1. Mo_4/1T-SnS2 (monolayer): r2SCAN+rVV10 (remark: this method missed its lab check; reactions weren't searched for, so a lower one may exist) energy of a form that breaks surface bonds, relative to the lowest intact form -4.98 eV
2. Co_6/1T-PtSe2 (monolayer): r2SCAN+rVV10 (remark: this method missed its lab check; reactions weren't searched for, so a lower one may exist) energy of a form that breaks surface bonds, relative to the lowest intact form -5.33 eV
3. W_6 on clean β-Mo2N(001): DFT-PBEsol (remark: the same calculation in r2SCAN+rVV10 missed its lab check; reactions weren't searched for, so a lower one may exist) energy of a form that breaks surface bonds, relative to the lowest intact form -0.42 eV
4. Rh_3/TiC(100) (clean surface): r2SCAN+rVV10 (remark: this method missed its lab check; reactions weren't searched for, so a lower one may exist) energy of a form that breaks surface bonds, relative to the lowest intact form -0.18 eV
5. 5-atom W cluster on TiN(111) capped by 1 ML F occupying the N sites of the following layer: r2SCAN+rVV10 (remark: an idealized termination; this method missed its lab check; reactions weren't searched for, so a lower one may exist) energy of a form that breaks surface bonds, relative to the lowest intact form -6.72 eV
6. W cluster with 6 atoms on Ag(111): r2SCAN+rVV10 (remark: this method missed its lab check; reactions weren't searched for, so a lower one may exist) energy of a form that breaks surface bonds, relative to the lowest intact form -1.74 eV
7. Ti_5 on Si(111):CH3, one CH3 per outermost Si atom: r2SCAN+rVV10 (remark: this method missed its lab check; reactions weren't searched for, so a lower one may exist) energy of a form that breaks surface bonds, relative to the lowest intact form -2.96 eV
8. Mo_4/W2N(001), tetragonal β-Mo2N prototype, unterminated: DFT-PBEsol (remark: the surface is metastable, as it has a lower form; the same calculation in r2SCAN+rVV10 missed its lab check; reactions weren't searched for, so a lower one may exist) energy of a form that breaks surface bonds, relative to the lowest intact form -1.96 eV
9. Al_6/InP(110) (clean surface): r2SCAN+rVV10 (remark: this method missed its lab check; reactions weren't searched for, so a lower one may exist) energy of a form that breaks surface bonds, relative to the lowest intact form -0.28 eV
10. a 3-atom Fe cluster on monolayer MoS2: r2SCAN+rVV10 (remark: this method missed its lab check; reactions weren't searched for, so a lower one may exist) energy of a form that breaks surface bonds, relative to the lowest intact form -2.66 eV
11. Cu_2 on Mo(110)-(2×1)-O (0.5 ML, threefold hollow sites): r2SCAN+rVV10 (remark: this method missed its lab check; reactions weren't searched for, so a lower one may exist) energy of a form that breaks surface bonds, relative to the lowest intact form -0.32 eV
12. 3-atom Ru cluster on θ-TaN(0001) with a full layer of NH in the sites of the next N: DFT-PBEsol (remark: an idealized termination; the same calculation in r2SCAN+rVV10 missed its lab check; reactions weren't searched for, so a lower one may exist) energy of a form that breaks surface bonds, relative to the lowest intact form -0.64 eV